Simulation summary

monoclinic ZrO2, Sr_Zr-v_O complex, charge 0, on the O site with 3 Zr at 2.05 to 2.16 Å, atom: Zr with 6 O at 2.04 to 2.16 Å, 2.3 Å from the defect
functional: HSE06 ΔSCF on r²SCAN geometries
remark: such values missed their lab check, which had only other elements
ΔBE(Zr 3d) vs. defect-free bulk: 0.25 eV

hexagonal La2O3 (space group P-3m1), F on O's site next to Zr on La's site, charge 0, on the O site with 6 La at 2.73 Å, atom: Zr with 5 O at 2.06 to 2.25 Å, part of the defect
functional: HSE06 ΔSCF on r²SCAN geometries
remark: such values missed their lab check, which had only other elements
Zr 3d BE shift referenced to the zirconium-on-lanthanum defect with charge +1: -2.10 eV

cubic Sc2O3 (space group Ia-3), Zr_Sc-v_O complex, charge +1, on the Sc site with 6 O at 2.08 to 2.16 Å, atom: Zr with 5 O at 2.06 to 2.15 Å, part of the defect
functional: HSE06 ΔSCF on r²SCAN geometries
remark: such values missed their lab check, which had only other elements
Zr 3d BE shift referenced to the zirconium-on-scandium defect with charge +1: -1.16 eV

amorphous ZrO2 on amorphous Al2O3, Zr atom (bonded to 5 O at 2.01 to 2.19 Å and 1 Al at 3.15 Å; 2.1 Å from the defect's centre; 1.0 Å into the amorphous ZrO2 from the interface) at an O vacancy (charge 0; 0.1 Å into the amorphous Al2O3 from the interface) in a stack
functional: r²SCAN ΔSCF on HSE06 geometries
remark: atoms' shifts narrowly missed their lab check; one small model of the interface
Zr 3d binding energy shift relative to the average inside the defect-free amorphous ZrO2: -0.56 eV

baddeleyite-type HfO2, Sn_Hf-Zr_Hf complex, charge -2, atom: Zr with 7 O at 1.98 to 2.28 Å, part of the defect
functional: HSE06 ΔSCF on r²SCAN geometries
remark: such values missed their lab check, which had only other elements
Zr 3d BE shift referenced to the zirconium-on-hafnium defect with charge 0: -0.90 eV